Calculated properties

With DFT (r2SCAN), we obtain for Ta2Mo3 (space group Fmmm) a density of states within about 0.2 eV of the Fermi level of 0.558 states/eV per atom. Calculations on a (11-20) slab of ZrTiN2 (space group #187) (7.6 Å film) with vdW-DF-cx yield a density of states within about 0.2 eV of the Fermi level of 0.549 states/eV per atom. Calculations on a (100) film of NiGe (about 8 Å thick, with Si for the outermost Ge) with DFT (LDA) yield a density of states within about 0.2 eV of the Fermi level of 0.524 states/eV per atom. Calculations on a (111) slab of L12 VIr3 (8.8 Å film) with rev-vdW-DF2 yield a density of states within about 0.2 eV of the Fermi level of 0.962 states/eV per atom. With DFT (PBE), we obtain for a (110) slab of Ti3Pd5 (space group #123) (9.3 Å film) a density of states within about 0.2 eV of the Fermi level of 0.865 states/eV per atom. Calculations on a two-dimensional structure of α-titanium(III) chloride (space group #148) (2 layers) with DFT (LDA) yield a density of states within about 0.2 eV of the Fermi level of 0.684 states/eV per atom, a spin polarisation near the Fermi level of 96.22 % and a largest spin moment on one atom of 0.845 μB. With DFT (PBEsol), we obtain for Mn3Pd2Au (space group #65) a density of states within about 0.2 eV of the Fermi level of 0.613 states/eV per atom, a spin polarisation near the Fermi level of -51.86 % and a largest spin moment on one atom of 3.790 μB. With DFT (PBEsol), we obtain for TaWSi4 (space group #65) a density of states within about 0.2 eV of the Fermi level of 0.237 states/eV per atom. With DFT (LDA), we obtain for NbSSe (space group P3m1) a density of states within about 0.2 eV of the Fermi level of 0.576 states/eV per atom and a mean Fermi velocity of 4.715 10⁵ m/s. Calculations on TaNb2CN2 (space group #71) with DFT (PBE) yield a density of states within about 0.2 eV of the Fermi level of 0.417 states/eV per atom. With DFT (PBEsol), we obtain for the (100) surface of TiPtSi2 (space group Pmn21) (4.0 Å film) a density of states within about 0.2 eV of the Fermi level of 0.559 states/eV per atom. Calculations on a (001) slab of ε-dititanium nitride (4.6 Å film) with DFT (PBE) yield a density of states within about 0.2 eV of the Fermi level of 1.073 states/eV per atom. With DFT (PBEsol), we obtain for a (100) slab of LaCoSi (space group #129) (10.0 Å film) a density of states within about 0.2 eV of the Fermi level of 0.563 states/eV per atom. Calculations on WGeSi (space group P4/mmm) with DFT (PBEsol) yield a density of states within about 0.2 eV of the Fermi level of 0.185 states/eV per atom. Calculations on a two-dimensional structure of VPt3Se8 (space group #164) (1 layer) with DFT (LDA) yield a density of states within about 0.2 eV of the Fermi level of 0.312 states/eV per atom, a spin polarisation near the Fermi level of 79.94 % and a largest spin moment on one atom of 1.205 μB. With DFT (PBE), we obtain for PtSeTe (space group #156) a density of states within about 0.2 eV of the Fermi level of 0.321 states/eV per atom. With DFT (PBEsol), we obtain for a (10-10) slab of hafnium mononitride (space group #194) (5.4 Å film) a density of states within about 0.2 eV of the Fermi level of 0.343 states/eV per atom. With WC, we obtain for Ti2SiGe (space group #12) a density of states within about 0.2 eV of the Fermi level of 0.544 states/eV per atom and a mean Fermi velocity of 3.365 10⁵ m/s. Calculations on a (010) slab of FeNiB2 (space group #31) (5.1 Å film) with DFT (PBEsol) (remark: doubtful) yield a density of states within about 0.2 eV of the Fermi level of 0.795 states/eV per atom. With r2SCAN+SOC, we obtain for a (010) slab of TiWAl4 (space group #38) (5.8 Å film) a density of states within about 0.2 eV of the Fermi level of 0.734 states/eV per atom. Calculations on TiRuNiAl (space group #99) with DFT (PBE) yield a density of states within about 0.2 eV of the Fermi level of 0.378 states/eV per atom and a mean Fermi velocity of 3.836 10⁵ m/s. With DFT (PBE), we obtain for the (001) surface of CrB-type NbB (space group Cmcm) (9.5 Å film) a density of states within about 0.2 eV of the Fermi level of 0.309 states/eV per atom. With DFT (PBEsol), we obtain for a (11-20) slab of AlB2-type lutetium diboride (6.4 Å film) (remark: doubtful) a density of states within about 0.2 eV of the Fermi level of 0.517 states/eV per atom. With DFT (r2SCAN), we obtain for a (001) slab of CrB-type vanadium monoboride (space group #63) (7.4 Å film) a density of states within about 0.2 eV of the Fermi level of 0.373 states/eV per atom. Calculations on TaSnS4 (space group #10) with DFT (PBEsol) yield a density of states within about 0.2 eV of the Fermi level of 0.404 states/eV per atom. With DFT (PBEsol), we obtain for the (100) surface of CeCu2Ge2 (space group I4/mmm) (8.2 Å film) a density of states within about 0.2 eV of the Fermi level of 1.833 states/eV per atom, a spin polarisation near the Fermi level of 66.06 % and a largest spin moment on one atom of 0.815 μB. With rVV10, we obtain for a (010) slab of α-zirconium monosilicide (space group #62) (3.8 Å film) a density of states within about 0.2 eV of the Fermi level of 0.627 states/eV per atom. Calculations on the (11-20) surface of HfTi2 (space group P-6m2) (9.3 Å film) with PW91 yield a density of states within about 0.2 eV of the Fermi level of 1.538 states/eV per atom. Calculations on HfNiGeSi (space group #11) with DFT (PBEsol) yield a density of states within about 0.2 eV of the Fermi level of 0.472 states/eV per atom. Calculations on a sheet of HfSnSe2Te2 (space group Pm) (1 layer) with r2SCAN+D3(BJ) yield a density of states within about 0.2 eV of the Fermi level of 0.163 states/eV per atom. Calculations on a (0001) slab of tantalum digermanide (space group #180) (6.7 Å film) with BLYP yield a density of states within about 0.2 eV of the Fermi level of 0.950 states/eV per atom. Calculations on the (10-10) surface of MoIr (space group R-3m) (4.7 Å film) with r2SCAN+rVV10 yield a density of states within about 0.2 eV of the Fermi level of 0.835 states/eV per atom.